First-principles data

Calculations on Ga6IrBa [P4/mmm] with r²SCAN yield a lattice parameter along the a axis of 4.407 Å and a length of lattice vector c of 8.250 Å.
With HSE06, we obtain for a (100)-oriented surface of AgMgSr6 [I4/mmm] (14.3 Å film) an E_vac − EF of 2.66 eV.
Calculations on cobalt-site iron in Co2CaSiP [I4mm] (1 in 10) with HSE06 (remark: doubtful: it includes the strain energy of another functional's geometry) yield a ΔE_sub of 0.83 eV.
With PBEsol, we obtain for CuBSTe [I2_12_12_1] a V/N of 17.1 Å³ per atom.